crystal & symmetry & case & method & remark & result & experiment \\
\hline
Ba$_{2}$GeSi$_{3}$ & Imm2 & ε = +3% along [010], all other strain components zero & PBEsol & - & density of states within about 0.2 eV of the Fermi level 0.329 states/eV per atom; energy relative to the unstrained cell 5.145 meV/atom; uniaxial stress, positive in tension 2.189 GPa & - \\
Hg$_{2}$SSe & P3m1 & -2.4% (0001) biaxial strain & PET-MAD-S 1.6 (machine-learned potential) & - & volume 27 Å³ per atom & - \\
gamma′-Fe$_{3}$NPd & - & - & revTPSS & - & volume 11 Å³ per atom & - \\
Mg3Cd5O8 & Pm & - & PBE & - & density 5.275 g/cm³; mean distance to the nearest neighbour 2.076 Å; lattice constant a 8.312 Å; lattice constant b 3.491 Å; lattice constant c 8.328 Å; β of the conventional cell 96.31 ° & - \\
Al6PAs3Sb2 & P3m1 & at 6 GPa & PBE & doubtful & mean electron mass 0.36 electron masses & - \\
LiBS2 & R3m & - & PW91 & - & hole mass (harmonic mean over directions) 0.792 m_e & - \\
SeZn & - & - & HSE06@PBE & - & calculated smallest direct gap 2.392 eV & band gap 2.7 eV (bulk) \\
SnReS$_{3}$Se & P3m1, no. 156 & - & LDA & - & net moment 0.1 μB per atom & - \\
HfN$_{6}$Ti$_{2}$V$_{3}$ & C2/m & - & PET-OMAD-S (machine-learned potential) & - & shear modulus (Hill average) 145.8 GPa; Young's modulus (Hill average) 371.9 GPa; Poisson's ratio (Hill average) 0.275; longitudinal speed of sound in a polycrystal 7.837 km/s; transverse speed of sound in a polycrystal 4.363 km/s; elastic Debye temperature 689.4 K & - \\
Na2VNO6 & R32 & on the lattice of Na2NbNO6 & PBEsol & - & mean distance to the nearest neighbour 1.634 Å; mean distance from the V site to its 3 nearest neighbours 1.656 Å & - \\
Ga$_{4}$S$_{2}$SeTe & - & sheet & PBEsol & doubtful & ionization potential 5.2 eV & - \\
face-centered cubic Sn & - & - & LAK & - & density of states at the Fermi level 0.523 states/eV per atom & - \\
Rb$_{2}$S$_{5}$Si$_{3}$Sr$_{8}$ & Fmm2 & - & r2SCAN & doubtful & density of states within about 0.4 eV of the Fermi level 0.472 states/eV per atom & - \\
C$_{3}$Si$_{2}$Sn & P3m1 & - & HSE06@PBE & - & calculated smallest direct gap 2.536 eV & - \\
GeO$_{6}$Ti$_{2}$ & C222 & - & HSE06 & - & calculated smallest direct gap 5.261 eV & - \\
Ta2I2F11 & C2 & - & r2SCAN+D3(BJ) & - & calculated band gap 0.0 eV & - \\